Calculated properties

## amorphous SiO2 with 4.1 OH per nm², reaction O-H* + O-MoCl4* → (O)2MoCl3* + HCl (later ligand exchange; following O-H* + MoCl5 → O-MoCl4* + HCl; the grafted Mo is bonded to one O and one OH of the surface), 1.45 nm² cell
r2SCAN+rVV10 results
remark: this method missed its lab check on barriers; a higher saddle may lie on the way; one patch of a glass that a learned potential made
energy barrier: 0.55 eV
reverse barrier from the adsorbed products: 0.00 eV
energetic span δE, max(Ej − Ei) with state j after state i, desorption included: 0.97 eV

## a free-standing (101) film of 8 cation layers cut from polar orthorhombic (Pca21) Hf0.5Zr0.5O2, polar axis c, Hf and Zr in alternate planes, with 1 × (O replaced by N on the positive face and H⁺ added on the negative face) per 37 Å² cell
HSE06 on r2SCAN+rVV10 geometries results
remark: this method missed its lab check; sensitive to the arrangement of H; the k-mesh can miss a band edge
ionisation energy I from bulk Ev at the surface with positive bound charge: 7.14 eV
IP (bulk VBM, P⁻ surface): 6.68 eV

## an isolated pair of neutral Be and In atoms, lowest electronic state found, positive if the In end is positive
scalar-relativistic r2SCAN results
μ(R = 0.125 Å): -0.33 D
μ(R = 0.15 Å): -0.35 D
μ(R = 0.2 Å): -0.12 D
μ(R = 0.25 Å): 0.10 D
μ(R = 0.3 Å): -0.06 D
μ(R = 0.35 Å): -0.26 D

## ordered Ge₀.₂₅Si₀.₇₅ in P-4m2, substitutional vanadium impurity at the germanium site, ordered structure, atoms exchanged with the bulk elements
rev-vdW-DF2 with HSE06 band edges results
remark: not checked against measurements
defect formation energy at mid-gap: 2.65 eV
q minimizing the formation energy E_f(q) at EF = Eg/2 above the VBM: -1 e

## In-Ga-Zn oxide (amorphous, 1:1:2 metal atomic ratio), Ga atom (with a share of the trapped electrons; neighbours O at 1.90, 1.93 and 2.06 Å; nearest metal Zn at 2.67 Å; 3.5 Å from the defect) at an O vacancy holding one H (charge -1; as H on metal; the missing O was bonded to 2 Ga and 1 Zn; nearest metals Ga at 1.6 Å, Zn at 2.0 Å, In at 3.0 Å, Zn at 3.2 Å and Zn at 3.4 Å)
r²SCAN results
remark: such values missed their lab check; a learned potential made the glass; it may ionize in a larger cell; metals trap two of the electrons, and in HSE06 such forms are almost never as stable as charge +1; includes a lasting rearrangement of the glass; the sign means little, as η is near 1
⁷¹Ga NMR quadrupolar coupling parameter C_Q: 21.0 MHz
ηQ: 0.84

## rock-salt magnesia, substitutional chromium impurity at the magnesium site, defect conc. 1E20/cm3, q = +1, 3 unpaired e⁻, excl. free-carrier scattering
PBEsol (partly with r2SCAN force constants) + T-matrix and Boltzmann transport results
remark: the same calculation in r2SCAN missed its lab check on dopants that give free carriers; the defect's scattering is probably a little low; leaves out scattering by the defect's spin or reorientation
lattice thermal conductivity κL at 200 K: 75.1 W/m·K
lattice thermal conductivity κL at 400 K: 35.8 W/m·K
lattice thermal conductivity κL at 600 K: 22.7 W/m·K

## clean molybdenum (110) surface, reaction FC6H4NH2 → C6H5FN* + H* (by C-H scission), surface cell area 1.12 nm², p = 10 Pa
transition-state theory on optB88-vdW//r2SCAN+rVV10 results
remark: r2SCAN+rVV10 missed its lab check on sticking probabilities; with estimated vibrations
log10(k/s⁻¹) from the adsorbed state at 250 °C: 6.0

## gas-phase protolysis Ru(EtCp)(dmpd) + HI → Ru(EtCp)I + Hdmpd, Hdmpd: 2,4-dimethyl-1,3-pentadiene, dmpd: 2,4-dimethylpentadienyl
transition-state theory with Eckart tunneling on ωB97M-V//ωB97X-D3(BJ) results
remark: this method missed its lab check on rates; a far lower saddle may exist
log10 of the per-collision reaction probability at 100 °C in the high-pressure limit: -7.5
log10 of the per-collision reaction probability at 200 °C in the high-pressure limit: -6.3
log10 of the per-collision reaction probability at 300 °C in the high-pressure limit: -6.0
log10 of the per-collision reaction probability at 400 °C in the high-pressure limit: -5.8

## alpha-aluminium oxide in R-3c, gallium-carbon pair (Ga_{Al}–C_{O}), charge -2, C1 symmetry, local vibrational mode: the 2nd highest of 2
r²SCAN results
remark: its lab check passed, but had no case like this; the structure may be metastable in r2SCAN; may lie within the host's longitudinal optical band
¹²C→¹³C isotope shift of the harmonic frequency for the defect's C atom: -23.7 cm-1

## bare TiN(100), reaction SiMe2(nBu)(NMe2) → C8H20NSi* + H* (by C-H scission, with the H going to the surface's N; SiMe2(nBu)(NMe2) = butyl(dimethylamino)dimethylsilane), 1.16 nm² cell, gas at 10 Pa
transition-state theory on rev-vdW-DF2//r2SCAN+rVV10 results
remark: this method missed its lab check on sticking probabilities; crowded by its periodic images; with estimated vibrations
log10(k/s⁻¹) from the adsorbed state at 250 °C: 2.6

## N-doped amorphous In-Ga-O (one N_O, In:Ga = 1:1), at the oxygen site bound to gallium at 1.84 and 1.84 Å and to indium at 2.18 Å before defect formation
r²SCAN results
remark: a learned potential made the glass; not checked against measurements, and a related check on crystals missed; the RPA puts such levels lower in energy; one site in one model; includes a lasting rearrangement of the glass
(+/-) thermodynamic transition level below the conduction band edge: 0.24 eV

## non-crystalline Y₂Si₂O₇, reaction Y-O + H2O → Y-OH + H-O of one molecule with one Y-O bond, for one 2.19 Å Y–O linkage taken as typical, its attacked Y having 7 bonds to O and its outgoing O having 1 to Si and 2 to Y, at 108° and 141° to the linkage
transition-state theory on r2SCAN+rVV10 results
remark: not checked against measurements; a learned potential made the glass; other bonds change too; may be several orders of magnitude too high; the search is unsure in glasses with a metal; the attacked bond doesn't fully break; no tunnelling or back reaction
decadic logarithm of the rate coefficient in s⁻¹ for a molecule in the site neighbouring the bond at 25 °C: 8.6
log₁₀ of the pseudo-first-order rate constant per bond in s⁻¹, in equilibrium with gas at 1 bar and 25 °C: -5.8

## the gas-phase reaction AsH2(OMe) → AsH2 + OMe
r2SCAN-D4//PBE0-D3(BJ) results
remark: not checked against measurements
reaction enthalpy for bond cleavage at 298 K: 254.2 kJ mol⁻¹

## gas-phase dissociative ionization e⁻ + CoCp(N2) → CoCp⁺ + N2 + 2 e⁻
PBE0-D3(BJ)//ωB97X-D3(BJ) results
remark: not checked against measurements
0 K thermochemical limit for the reaction: 7.80 eV

## Si2N2O in Cmc21, Sb on Si's site, in its lowest form at each charge
HSE results
remark: not checked against measurements
relaxation volume of the defect with charge -1, electron chemical potential at the VBM: 15.1 Å³
charge-state -1 relaxation volume, Fermi level pinned to the conduction band edge: 5.8 Å³
dE_f/dε_∥ ((001) biaxial strain, tension positive, charge state -1, EF = E_VBM): -270 meV/%
formation energy change per unit tensile strain under [100] uniaxial stress, q = -1, EF at the valence band maximum: -167 meV/%

## silicon (Si) in Fd-3m, B interstitial at the Lomer dislocation, Burgers vector 1/2⟨110⟩, line along ⟨110⟩, glide plane (001), core structure: 5/7 ring, one defect per 15.4 Å of line
r²SCAN results
remark: this method missed its lab check; the crystal between the cell's cores is strongly sheared
dislocation binding energy for a Fermi level 0.21 eV above the valence band maximum, positive if attractive: 1.47 eV
dislocation binding energy for a Fermi level 0.54 eV above the valence band maximum, positive if attractive: 2.09 eV

## ZnEt2 adsorbed on bare β-Si3N4(0001), coverage 0.67 per nm², reacted: split into ZnC2H5 (on N and Si) and C2H5 (on Si), 1 Zn-C bond opened
HSE06-D3//r2SCAN+rVV10 results
remark: not checked against measurements; the surface is metastable, as it has a lower form; other products may be lower
reactive adsorption energy E_ads vs. gas-phase adsorbate (more negative = stronger binding): -4.66 eV

## isolated slab with 6 metal-atom layers built from bulk ferroelectric Pca21 HfO₂ in the (100) orientation, polar along c, each face carrying 1 HF per 25 Å² surface cell
r2SCAN on r2SCAN+rVV10 geometries results
remark: not checked against measurements; sensitive to the arrangement of H
absolute difference in E_vac between the top and bottom surfaces: 0.00 eV

## Al(CH₃)I* → Al(CH₃)* + I* on the Al-terminated Al₃Ta(110) surface
harmonic transition-state theory on rev-vdW-DF2 results
remark: this method missed its lab check on barriers; the saddle has no imaginary mode on a rigid slab
log10 kf(200 °C) in s⁻¹: 9.3
log10 kf(300 °C) in s⁻¹: 9.9
log10 kf(400 °C) in s⁻¹: 10.3
log10 kb (s⁻¹ per site, unit coverages) at 300 °C: 12.2

## polar orthorhombic (Pca21) HfO2 with Ba on 3.12% of the cation sites and compensating vacancies on 1.56% of the O sites, (111) film at 0% biaxial strain, one quasi-random Hf31BaO63 cell, uniform polarization reversal with oxygen crossing the cation planes, through Pbcm
HSE06 on r2SCAN+rVV10 geometries results
remark: not checked against measurements
energy barrier for polarization reversal: 183.0 meV per formula unit

## gas-phase reaction Ag(NH2) → Ag + NH2
a collision-limit estimate on ωB97M-V//PBE0-D3(BJ) results
remark: not checked against measurements
upper limit of log10 k∞ (k∞ in s⁻¹) at 200 °C: -5.1
upper limit of log10 k∞ (k∞ in s⁻¹) at 300 °C: -1.5
upper limit of log10 k∞ (k∞ in s⁻¹) at 400 °C: 1.0

## In-Ga-Zn oxide (amorphous, 2:1:1 metal atomic ratio), O atom (bonded to 2 Ga and 1 Zn at 1.87 to 2.05 Å), melt-quench model no. 4, without defects
r²SCAN results
remark: such values missed their lab check; a learned potential made the glass
oxygen-17 quadrupolar coupling C_Q: 4.68 MHz
ηQ: 0.51

## polar Pca2₁ phase of Hf₀.₅Zr₀.₅O₂ with 6.25 cat.% Ca and 12.5 cat.% Nb, at zero stress, single quasirandom Hf₁₃Zr₁₃Nb₄Ca₂O₆₄ supercell without domain walls, tensor axes: 1 long axis, 3 along P (P = 0 in fluorite)
GGA-PBEsol results
remark: not checked against measurements
piezoelectric strain constant d33: -2.6 pm/V
piezoelectric strain constant d31: -3.6 pm/V
piezoelectric strain constant d32: -2.6 pm/V
piezoelectric strain constant d15: -2.3 pm/V
piezoelectric strain constant d24: 11.3 pm/V
effective piezoelectric coefficient d33,f of a clamped film along c: -4.59 pm/V

## Ir thermal ALD on Ir(111) with Ir(CH₂CHCH₂)₃ as the precursor and N₂H₄ as the co-reactant, doses: 10 Pa for 2 s then 100 Pa for 10 s, with 5 s purges
a mean-field microkinetic model on rev-vdW-DF2 (worse than guessing on published processes) results
remark: this model missed its lab check; the precursor already loosens a ligand as it lands; the model has no sink for the precursor's carbon, so any that stays limits growth; no sign that the precursor is stable; rests on which adsorbates are assumed to crowd each other; the precursor may go on decomposing, so the real window may end far lower; the film may be impure
upper edge of the ALD window within the scanned range of 50 to 400 °C: 375 °C